DFT results

[r2SCAN] MgZn2F6 in P4_2/mnm: bulk modulus = 113 GPa